Relaxed structures from a DFT study of these cases:
- Cu on Ga's site with added H near the interface of amorphous HfO2 on amorphous InGaZnO4
- Cu on Ga's site near the interface of amorphous HfO2 on amorphous InGaZnO4

They can include metastable forms and reference structures, such as a clean host or a free molecule. Learned potentials proposed many of the starting structures, and made any amorphous part.

A periodic cell (CuGa19HHf40In20O160Zn20, net moment 1 μB), relaxed in r2SCAN:
261
Lattice="11 0 0 0 11 0 0 0 26.3517" pbc="T T T"
O 7.876 1.09 0.065
O 6.045 8.42 0.116
In 1.715 9.349 0.248
O 4.383 5.707 0.41
O 5.208 0.096 0.456
Ga 0.844 4.374 0.702
O 3.43 8.292 0.658
O 10.347 5.6 0.835
In 9.543 2.154 0.901
Zn 5.247 2.034 0.967
O 0.201 7.961 1.166
O 7.629 9.813 1.543
Zn 6.942 7.458 1.561
O 7.156 5.408 1.682
In 4.887 9.582 1.823
In 1.884 1.084 1.879
In 9.689 9.529 1.888
O 0.754 10.303 1.89
O 0.734 2.867 1.961
O 1.821 5.41 1.993
In 3.627 6.622 2.128
Zn 7.272 0.596 2.151
O 3.652 2.228 2.164
Ga 8.989 5.517 2.18
O 8.725 7.436 2.324
O 6.564 2.39 2.385
O 9.211 3.682 2.603
Ga 0.671 6.831 2.56
O 9.237 0.918 2.721
O 5.325 7.736 2.771
O 3.254 10.549 2.755
Zn 2.968 3.844 2.885
Zn 6.206 4.18 2.929
O 2.032 7.869 3.198
O 4.545 4.938 3.503
O 5.855 10.834 3.485
O 10.443 5.942 3.638
Ga 1.773 9.696 3.58
Zn 4.316 1.048 3.665
In 0.075 3.849 3.763
Zn 8.217 2.439 3.868
O 10.203 9.261 3.954
O 1.212 0.637 4.085
In 9.025 7.566 4.541
In 10.183 0.309 4.633
O 1.967 3.991 4.56
O 7.599 5.88 4.583
In 5.733 6.982 4.683
O 6.82 3.154 5.042
O 7.151 8.518 5.038
Ga 6.756 10.271 4.97
O 3.685 6.753 5.109
O 10.129 2.649 5.159
O 8.166 0.503 5.326
O 3.803 1.872 5.358
O 2.373 9.606 5.388
In 3.602 4.696 5.608
In 2.075 0.695 6.037
Ga 7.243 4.679 5.954
Zn 5.508 2.027 6.122
Ga 2.993 8.06 6.149
O 5.582 5.374 6.445
O 9.813 7.509 6.495
O 0.046 10.702 6.513
O 5.945 10.967 6.499
Ga 10.611 3.081 6.896
O 4.675 8.458 6.914
Zn 0.274 8.784 6.893
Ga 7.807 0.863 7.157
O 1.685 7.441 7.245
O 0.064 4.783 7.446
O 8.366 4.79 7.407
O 1.043 1.988 7.49
Ga 9.701 6.079 7.59
O 6.574 2.186 7.732
O 3.141 4.389 7.668
Zn 5.598 6.932 7.677
Ga 4.818 10.075 7.722
O 9.28 2.082 7.756
O 3.203 10.994 7.768
Zn 1.694 5.739 8.152
O 8.54 10.531 8.189
In 10.539 0.419 8.477
H 2.966 0.363 8.65
O 7.227 7.239 8.645
Zn 2.144 2.884 8.774
O 0.513 9.493 8.887
In 7.961 3.329 9.007
Ga 4.578 4.333 9.031
O 4.622 6.188 9.205
O 4.063 2.571 9.334
O 10.162 6.724 9.337
In 7.514 9.152 9.319
O 5.738 10.448 9.262
Zn 5.673 1.417 9.489
O 3.631 8.662 9.718
O 6.277 4.338 9.89
Ga 2.112 9.555 9.991
O 2.114 5.707 10.093
Ga 10.688 8.364 10.104
O 2.242 0.313 10.312
O 7.419 1.752 10.307
O 10.262 0.938 10.45
Ga 3.385 6.994 10.416
O 9.306 3.893 10.479
In 6.433 6.467 10.522
O 1.478 2.876 10.615
O 9.166 9.143 10.737
Ga 9.696 5.644 10.771
O 1.27 8.23 11.088
O 6.534 8.6 11.136
Cu 5.152 10.111 11.158
In 8.544 0.417 11.409
In 3.305 1.908 11.379
O 5.19 1.138 11.544
Ga 1.687 4.48 11.512
O 8.227 6.305 11.628
Zn 0.76 0.65 11.657
O 4.63 6.689 11.849
Zn 6.413 2.692 11.924
O 3.509 4.024 11.854
O 0.03 5.259 11.937
In 9.713 3.183 12.429
In 8.465 8.348 12.646
O 4.261 9.559 12.695
O 0.235 10.04 12.656
Ga 4.494 5.147 12.834
O 7.962 2.008 12.947
Ga 0.975 8.402 13.028
O 6.139 4.302 13.093
O 8.094 10.413 13.143
O 2.55 1.055 13.174
O 10.788 1.633 13.204
Zn 5.432 8.206 13.275
O 1.976 6.774 13.418
O 10.349 7.489 13.362
O 1.317 3.953 13.511
Zn 7.685 5.626 13.611
O 7.06 7.438 13.809
O 9.406 4.573 13.957
Zn 10.267 10.775 14.047
Hf 0.247 5.708 14.079
Zn 3.301 10.399 14.082
Hf 1.471 2.189 14.424
O 4.239 5.495 14.64
Hf 7.466 0.921 14.702
O 1.849 8.903 14.734
O 5.693 2.231 15.106
Hf 2.985 7.15 15.219
O 4.694 8.215 15.224
Hf 5.623 4.211 15.396
O 0.709 0.366 15.536
O 9.014 10.882 15.51
O 7.327 5.122 15.591
O 8.499 2.354 15.736
O 2.942 2.648 15.809
O 1.66 5.651 15.801
O 6.101 10.816 15.762
O 0.148 2.86 15.888
O 10.209 6.024 15.867
O 3.359 10.752 15.995
Hf 9.182 4.29 16.159
Hf 4.538 1.252 16.532
Hf 10.081 1.217 16.621
Hf 5.809 9.002 16.706
Hf 1.323 9.757 16.69
O 7.518 8.078 16.9
O 2.403 7.867 17.104
O 10.802 8.286 17.107
O 5.381 4.303 17.337
Hf 1.781 3.386 17.433
Hf 0.592 6.428 17.402
O 10.882 4.356 17.638
O 8.3 4.67 17.927
O 5.07 7.399 17.871
O 10.49 10.626 17.859
O 5.862 1.484 18.047
Hf 9.041 8.797 18.116
O 3.471 2.3 18.25
Hf 6.738 6.127 18.158
O 9.329 2.023 18.319
O 2.293 10.289 18.314
O 2.11 5.171 18.527
O 5.111 9.922 18.482
O 1.026 1.967 18.555
O 7.972 10.437 18.588
Hf 3.544 8.518 18.982
Hf 5.215 3.23 19.145
O 8.102 7.228 19.183
Hf 9.818 3.835 19.293
O 10.587 6.151 19.294
Hf 6.303 0.254 19.733
Hf 9.645 0.463 19.652
Hf 2.544 0.865 19.657
O 5.832 5.322 19.701
O 1.664 7.803 19.67
O 9.973 8.909 19.977
O 6.841 2.54 20.164
Hf 1.385 5.794 20.343
O 4.55 1.288 20.36
O 8.618 4.833 20.519
O 0.499 0.195 20.595
O 4.262 7.621 20.635
O 2.98 9.95 20.598
O 0.433 4.053 20.692
O 9.677 2.254 20.769
O 4.153 3.85 20.772
O 8.093 0.204 20.945
Hf 9.259 6.75 20.883
Hf 0.791 9.144 21.022
O 2.257 2.018 21.363
O 5.972 9.936 21.435
Hf 4.675 5.742 21.571
Hf 7.551 3.57 21.73
O 0.164 7.043 21.736
Hf 0.371 2.276 21.87
O 7.9 7.858 21.86
O 2.547 5.954 21.964
Hf 4.171 9.246 22.232
Hf 4.121 2.354 22.299
O 6.51 5.227 22.277
Hf 7.885 9.805 22.405
O 2.068 8.711 22.597
O 10.06 9.572 22.575
O 4.017 0.251 22.829
O 8.955 5.656 22.85
O 6.161 2.452 22.868
O 5.073 7.409 23.073
O 4.143 4.309 23.188
O 8.726 2.907 23.252
Hf 1.53 6.974 23.427
O 0.589 0.841 23.45
O 0.413 3.432 23.512
Hf 7.257 6.744 23.549
O 8.511 0.134 24.031
O 7.233 8.789 24.124
O 3.254 2.153 24.29
Hf 9.679 4.452 24.343
Hf 10.395 10.431 24.376
O 3.966 9.291 24.494
O 6.117 0.336 24.557
Hf 7.316 2.02 24.565
O 0.1 6.045 24.591
O 2.953 6.357 24.689
Hf 4.123 0.264 24.854
O 5.894 5.872 24.869
O 0.613 8.653 24.902
Hf 1.189 2.085 24.993
Hf 3.974 4.358 25.149
O 8.494 6.401 25.244
Hf 4.582 7.444 25.279
O 8.206 3.654 25.579
O 5.552 3.089 25.713
Hf 7.266 10.059 25.799
O 10.807 0.808 25.938
O 10.72 3.342 25.91
Hf 10.162 7.292 25.867
O 9.299 9.269 25.925
O 2.231 3.726 25.999
O 2.384 0.41 26.108
Zn 6.789 4.819 26.238

A periodic cell (CuGa19HHf40In20O160Zn20, charge +1), relaxed in HSE06:
261
Lattice="11 0 0 0 11 0 0 0 26.3517" pbc="T T T"
O 7.835 1.074 0.081
O 6.013 8.426 0.123
In 1.688 9.338 0.237
O 4.342 5.731 0.421
O 5.159 0.098 0.474
Ga 0.844 4.343 0.722
O 3.398 8.295 0.656
In 9.502 2.158 0.89
O 10.368 5.614 0.873
Zn 5.213 2.029 1.007
O 0.175 7.977 1.131
O 7.635 9.787 1.53
Zn 6.946 7.497 1.584
O 7.159 5.429 1.685
In 4.82 9.569 1.808
In 1.861 1.049 1.904
In 9.677 9.535 1.87
O 0.719 10.302 1.864
O 0.756 2.856 1.996
O 1.825 5.381 1.983
Zn 7.248 0.591 2.101
O 3.625 2.16 2.206
Ga 8.98 5.511 2.208
In 3.604 6.623 2.162
O 8.747 7.44 2.322
O 6.562 2.41 2.417
Ga 0.629 6.777 2.475
O 9.214 3.675 2.622
O 9.219 0.905 2.68
O 5.316 7.743 2.773
O 3.188 10.458 2.809
Zn 2.93 3.796 2.885
Zn 6.174 4.221 2.893
O 1.969 7.83 3.129
O 5.832 10.821 3.43
O 4.498 4.904 3.485
O 10.445 5.925 3.632
Ga 1.637 9.626 3.563
Zn 4.229 0.942 3.698
Zn 8.143 2.464 3.845
In 0.08 3.845 3.787
O 10.243 9.28 3.932
O 1.192 0.593 4.105
In 9.068 7.577 4.516
In 10.161 0.345 4.593
O 1.974 3.993 4.58
O 7.642 5.934 4.553
In 5.768 7.097 4.704
Ga 6.793 10.319 4.884
O 3.669 6.827 4.987
O 7.219 8.583 5.015
O 6.8 3.236 5.102
O 10.17 2.616 5.172
O 8.146 0.594 5.258
O 3.752 1.661 5.419
O 2.061 9.438 5.427
In 3.608 4.82 5.538
Ga 7.249 4.792 5.95
In 2.002 0.596 6.074
Zn 5.449 2.119 6.067
Ga 2.971 8.017 6.139
O 5.631 5.614 6.349
O 5.97 0.018 6.409
O 9.87 7.484 6.466
O 10.928 10.711 6.513
Zn 0.344 8.778 6.742
O 4.676 8.473 6.817
Ga 10.618 3.007 6.913
Ga 7.75 0.929 7.081
O 0.083 4.719 7.352
O 1.762 7.419 7.367
O 3.255 4.447 7.546
O 8.316 4.894 7.461
Ga 9.794 6.038 7.545
Ga 4.803 10.141 7.515
O 0.973 1.88 7.581
O 6.497 2.188 7.722
Zn 5.522 6.98 7.749
O 3.088 10.756 7.74
O 9.197 2.118 7.765
Zn 1.721 5.599 8.069
O 8.444 10.549 8.09
In 10.382 0.362 8.459
O 7.031 7.38 8.894
O 0.599 9.526 8.883
In 7.85 3.377 8.997
Zn 2.017 2.257 9.1
Ga 4.199 4.472 9.18
O 5.612 10.448 9.153
O 4.501 6.384 9.275
O 10.297 6.619 9.288
Ga 2.353 10.03 9.293
Zn 5.545 1.487 9.384
In 7.724 9.183 9.369
O 3.924 2.596 9.526
O 6.06 4.359 9.77
O 2.344 5.449 10.021
O 3.632 8.938 10.016
Ga 10.986 8.23 10.062
O 2.155 0.482 10.346
O 10.004 0.784 10.444
O 7.171 1.91 10.356
O 9.208 3.887 10.511
In 6.351 6.265 10.535
Ga 3.201 7.129 10.505
Ga 9.671 5.638 10.745
O 9.375 8.85 10.687
Cu 5.086 9.786 10.803
O 1.344 2.815 10.857
O 1.475 7.883 11.093
O 6.863 9.798 11.211
Zn 0.583 0.508 11.546
In 8.221 0.49 11.456
Ga 1.691 4.476 11.539
O 8.176 6.332 11.542
In 3.244 1.952 11.559
O 4.662 6.814 11.846
O 5.194 1.345 11.906
O 0.04 5.274 11.905
Zn 6.492 2.895 12.013
O 3.517 4.06 11.957
In 9.845 3.15 12.416
H 5.12 0.595 12.516
O 4.58 9.675 12.551
O 0.345 9.911 12.63
In 8.828 8.48 12.71
Ga 4.442 5.285 12.872
O 8.027 2.058 12.97
Ga 1.135 8.307 12.991
O 6.139 4.492 13.058
O 10.948 1.595 13.179
O 2.777 0.959 13.335
O 8.482 10.502 13.279
O 10.508 7.447 13.422
Zn 5.61 8.318 13.362
O 1.347 3.929 13.503
Zn 7.768 5.722 13.547
O 2.097 6.706 13.489
O 7.281 7.598 13.665
O 9.457 4.572 13.923
Hf 0.309 5.644 14.106
Zn 10.464 10.805 14.065
Zn 3.351 10.272 14.166
Hf 1.597 2.158 14.425
O 4.267 5.533 14.688
O 1.95 8.896 14.739
Hf 7.736 0.953 14.81
O 5.884 2.287 15.127
O 4.718 8.252 15.124
Hf 3.022 7.133 15.314
Hf 5.659 4.248 15.39
O 7.337 5.21 15.508
O 0.91 0.349 15.599
O 9.287 10.988 15.63
O 8.728 2.426 15.808
O 3.108 2.686 15.778
O 10.248 6.036 15.843
O 6.385 10.857 15.793
O 0.397 2.876 15.877
O 1.692 5.595 15.858
O 3.823 10.647 16.039
Hf 9.119 4.394 16.161
Hf 4.669 1.342 16.521
Hf 5.687 9.156 16.704
Hf 10.329 1.334 16.773
Hf 1.181 9.68 16.78
O 7.38 8.15 16.965
O 2.29 7.854 17.122
O 10.699 8.248 17.143
O 5.424 4.351 17.326
Hf 1.849 3.436 17.377
Hf 0.549 6.397 17.428
O 10.823 4.315 17.621
O 4.927 7.446 17.784
O 8.236 4.76 17.908
O 10.523 10.612 17.927
O 5.88 1.52 18.085
Hf 8.954 8.82 18.144
Hf 6.65 6.216 18.162
O 1.044 1.898 18.34
O 3.483 2.365 18.256
O 2.302 10.276 18.262
O 9.331 2.009 18.395
O 2.055 5.197 18.539
O 5.113 9.921 18.566
O 7.953 10.474 18.654
Hf 3.495 8.531 19.01
Hf 5.216 3.28 19.173
O 8.046 7.261 19.205
Hf 9.768 3.854 19.31
O 10.539 6.131 19.297
Hf 2.533 0.871 19.625
Hf 9.581 0.458 19.712
O 5.742 5.398 19.691
O 1.612 7.817 19.687
Hf 6.266 0.262 19.789
O 9.919 8.914 19.998
O 6.813 2.595 20.208
O 4.523 1.301 20.358
Hf 1.33 5.803 20.364
O 8.559 4.85 20.509
O 0.475 0.225 20.582
O 2.936 9.979 20.586
O 0.407 4.032 20.652
O 4.212 7.646 20.655
O 9.642 2.27 20.82
O 4.147 3.861 20.792
Hf 9.211 6.755 20.885
O 8.037 0.23 21.007
Hf 0.736 9.163 21.039
O 2.237 2.031 21.315
O 5.944 9.929 21.466
Hf 4.623 5.757 21.597
O 0.116 7.034 21.74
Hf 7.536 3.599 21.785
Hf 0.358 2.264 21.874
O 7.883 7.848 21.896
O 2.499 5.954 21.97
Hf 4.128 9.25 22.244
Hf 4.094 2.358 22.306
O 6.458 5.241 22.278
Hf 7.844 9.799 22.435
O 2.028 8.711 22.583
O 10.036 9.592 22.567
O 3.991 0.251 22.833
O 6.125 2.469 22.894
O 8.888 5.589 22.852
O 5.036 7.41 23.085
O 4.096 4.308 23.204
O 8.669 2.897 23.315
O 0.571 0.838 23.448
Hf 1.495 6.981 23.44
O 0.37 3.416 23.52
Hf 7.216 6.727 23.561
O 8.471 0.105 24.054
O 7.201 8.766 24.139
O 3.217 2.134 24.285
Hf 9.647 4.435 24.372
Hf 10.366 10.434 24.38
O 3.922 9.29 24.491
O 6.083 0.325 24.574
Hf 7.255 2.022 24.602
O 0.058 6.044 24.578
O 2.919 6.366 24.692
Hf 4.087 0.26 24.859
O 5.855 5.864 24.882
O 0.586 8.649 24.893
Hf 1.165 2.08 24.996
Hf 3.953 4.373 25.165
O 8.476 6.356 25.247
Hf 4.547 7.448 25.298
O 8.197 3.621 25.644
O 5.518 3.089 25.744
Hf 7.245 10.043 25.797
O 10.763 0.816 25.921
O 10.707 3.342 25.937
Hf 10.133 7.289 25.859
O 9.276 9.251 25.902
O 2.219 3.707 25.999
O 2.346 0.396 26.116
Zn 6.795 4.836 26.24

A periodic cell (CuGa19HHf40In20O160Zn20, net moment 1 μB), relaxed in HSE06:
261
Lattice="11 0 0 0 11 0 0 0 26.3517" pbc="T T T"
O 7.861 1.075 0.076
O 6.038 8.419 0.123
In 1.712 9.329 0.241
O 4.362 5.727 0.427
O 5.18 0.091 0.474
Ga 0.858 4.342 0.722
O 3.421 8.286 0.662
In 9.527 2.152 0.896
O 10.381 5.61 0.876
Zn 5.236 2.027 1.014
O 0.191 7.974 1.132
O 7.649 9.788 1.527
Zn 6.963 7.485 1.59
O 7.174 5.415 1.7
In 4.839 9.564 1.81
In 1.873 1.043 1.909
In 9.693 9.545 1.868
O 0.738 10.296 1.858
O 0.769 2.853 1.994
O 1.841 5.38 1.976
Zn 7.27 0.593 2.095
O 3.64 2.15 2.198
Ga 8.996 5.505 2.212
In 3.628 6.611 2.182
O 8.765 7.439 2.316
O 6.593 2.407 2.411
Ga 0.644 6.771 2.473
O 9.229 3.663 2.628
O 9.253 0.875 2.662
O 5.34 7.743 2.779
O 3.201 10.448 2.807
Zn 2.941 3.783 2.882
Zn 6.203 4.21 2.946
O 1.982 7.826 3.124
O 5.842 10.825 3.411
O 4.5 4.891 3.474
O 10.456 5.919 3.628
Ga 1.643 9.62 3.563
Zn 4.234 0.933 3.699
In 0.092 3.841 3.792
Zn 8.162 2.453 3.867
O 10.272 9.277 3.924
O 1.207 0.596 4.099
In 9.089 7.582 4.514
In 10.177 0.341 4.595
O 1.984 4.002 4.569
O 7.651 5.957 4.562
In 5.786 7.141 4.731
Ga 6.807 10.344 4.869
O 3.687 6.836 4.962
O 7.254 8.615 4.997
O 6.78 3.274 5.065
O 8.152 0.635 5.232
O 10.171 2.61 5.167
O 3.75 1.678 5.4
O 2.069 9.438 5.42
In 3.621 4.831 5.528
Ga 7.249 4.807 5.953
In 2.012 0.594 6.078
Zn 5.443 2.133 6.064
Ga 2.989 8.02 6.127
O 5.634 5.632 6.345
O 5.97 0.047 6.37
O 9.885 7.477 6.459
O 10.936 10.711 6.499
O 4.707 8.489 6.772
Zn 0.361 8.773 6.751
Ga 10.617 2.991 6.916
Ga 7.743 0.936 7.077
O 0.09 4.708 7.318
O 1.776 7.384 7.326
O 3.271 4.423 7.525
O 8.322 4.882 7.454
Ga 9.802 6.026 7.534
Ga 4.83 10.155 7.518
O 0.976 1.873 7.578
O 6.5 2.214 7.703
O 3.101 10.757 7.722
O 9.197 2.113 7.77
Zn 5.507 6.997 7.756
O 8.453 10.53 8.029
Zn 1.73 5.573 8.057
In 10.377 0.335 8.461
O 0.618 9.507 8.831
O 7.032 7.37 8.877
In 7.841 3.373 9.005
Zn 2.015 2.226 9.108
O 5.65 10.484 9.113
Ga 4.22 4.447 9.163
O 4.5 6.335 9.252
O 10.31 6.583 9.27
In 7.687 9.203 9.341
Ga 2.377 10.006 9.283
Zn 5.536 1.452 9.383
O 3.924 2.595 9.526
O 6.069 4.349 9.82
O 3.626 8.854 9.907
O 2.314 5.446 10.007
Ga 0.003 8.212 10.018
O 2.144 0.469 10.329
O 7.164 1.898 10.348
O 9.982 0.772 10.439
O 9.172 3.906 10.533
In 6.328 6.292 10.537
Ga 3.18 7.121 10.469
O 9.408 8.833 10.613
Ga 9.652 5.66 10.749
O 1.331 2.813 10.856
Cu 5.066 9.769 10.863
O 1.456 7.888 11.088
O 6.98 9.692 11.226
In 8.186 0.458 11.449
Ga 1.657 4.484 11.536
O 8.159 6.364 11.548
Zn 0.568 0.539 11.554
In 3.228 1.967 11.566
O 4.63 6.82 11.824
O 5.162 1.333 11.907
O 0.018 5.297 11.905
Zn 6.443 2.902 11.982
O 3.473 4.075 11.988
In 9.746 3.157 12.44
H 5.075 0.533 12.471
In 8.711 8.477 12.586
O 4.558 9.818 12.719
O 0.359 9.956 12.65
Ga 4.435 5.304 12.868
O 7.938 2.042 12.978
Ga 1.086 8.321 12.963
O 6.125 4.493 13.072
O 10.838 1.605 13.19
O 2.654 1.037 13.321
O 8.443 10.503 13.299
O 10.441 7.481 13.388
O 1.27 3.95 13.533
O 2.066 6.723 13.464
Zn 5.606 8.461 13.453
Zn 7.735 5.753 13.594
O 7.228 7.614 13.675
O 9.423 4.591 13.936
Hf 0.269 5.702 14.093
Zn 3.301 10.336 14.115
Zn 10.345 10.772 14.052
Hf 1.473 2.181 14.437
O 4.268 5.538 14.694
O 1.933 8.887 14.734
Hf 7.591 0.93 14.792
O 5.76 2.278 15.137
O 4.747 8.241 15.247
Hf 3.024 7.152 15.281
Hf 5.665 4.25 15.399
O 7.358 5.181 15.549
O 0.752 0.35 15.562
O 9.088 10.92 15.67
O 8.596 2.392 15.777
O 2.968 2.665 15.82
O 1.679 5.661 15.836
O 6.162 10.845 15.767
O 0.225 2.866 15.917
O 10.235 6.038 15.867
O 3.451 10.732 16.048
Hf 9.176 4.337 16.161
Hf 4.558 1.296 16.527
Hf 10.175 1.248 16.718
Hf 1.347 9.741 16.713
Hf 5.808 9.069 16.77
O 7.51 8.136 16.928
O 2.413 7.876 17.136
O 10.819 8.297 17.121
O 5.427 4.339 17.342
Hf 1.792 3.401 17.425
Hf 0.59 6.427 17.421
O 10.865 4.357 17.647
O 8.289 4.705 17.92
O 5.066 7.428 17.885
O 10.506 10.623 17.937
O 5.844 1.495 18.068
Hf 9.053 8.836 18.125
Hf 6.722 6.157 18.2
O 3.471 2.341 18.269
O 2.3 10.279 18.337
O 9.324 2.024 18.38
O 1.032 1.923 18.472
O 2.091 5.19 18.54
O 5.119 9.927 18.55
O 7.967 10.451 18.643
Hf 3.537 8.528 19.024
Hf 5.215 3.248 19.161
O 8.107 7.255 19.192
Hf 9.8 3.851 19.309
O 10.578 6.15 19.308
Hf 9.62 0.468 19.705
Hf 2.538 0.871 19.66
O 5.809 5.342 19.721
O 1.657 7.805 19.693
Hf 6.29 0.268 19.776
O 9.966 8.909 20.001
O 6.825 2.553 20.19
O 4.536 1.293 20.372
Hf 1.366 5.798 20.359
O 8.594 4.846 20.521
O 0.493 0.217 20.616
O 2.966 9.957 20.619
O 0.428 4.042 20.678
O 4.246 7.625 20.67
O 9.663 2.272 20.811
O 4.164 3.85 20.796
Hf 9.248 6.761 20.887
O 8.069 0.221 20.993
Hf 0.783 9.151 21.039
O 2.255 2.029 21.357
O 5.966 9.932 21.461
Hf 4.655 5.738 21.607
O 0.153 7.041 21.746
Hf 7.548 3.578 21.758
Hf 0.371 2.271 21.883
O 7.896 7.846 21.885
O 2.529 5.944 21.977
Hf 4.115 2.349 22.314
O 6.493 5.223 22.295
Hf 4.162 9.241 22.256
Hf 7.871 9.796 22.425
O 2.059 8.702 22.603
O 10.05 9.58 22.579
O 4.015 0.244 22.845
O 6.151 2.455 22.887
O 8.932 5.624 22.859
O 5.069 7.399 23.096
O 4.128 4.3 23.212
O 8.692 2.909 23.293
Hf 1.52 6.971 23.441
O 0.584 0.84 23.457
O 0.391 3.419 23.529
Hf 7.243 6.728 23.562
O 8.493 0.117 24.047
O 7.231 8.77 24.136
O 3.24 2.13 24.296
Hf 9.666 4.442 24.366
Hf 10.384 10.431 24.382
O 3.955 9.283 24.501
O 6.104 0.328 24.577
Hf 7.287 2.016 24.591
O 0.086 6.041 24.592
O 2.945 6.355 24.695
Hf 4.109 0.255 24.869
O 5.885 5.861 24.892
O 0.605 8.649 24.898
Hf 1.183 2.076 25.004
Hf 3.974 4.367 25.173
O 8.495 6.358 25.254
Hf 4.572 7.437 25.308
O 8.212 3.624 25.625
O 5.538 3.086 25.749
Hf 7.262 10.042 25.797
O 10.784 0.814 25.928
O 10.72 3.341 25.938
Hf 10.152 7.29 25.863
O 9.294 9.255 25.903
O 2.236 3.705 26.002
O 2.365 0.388 26.117
Zn 6.808 4.821 26.255
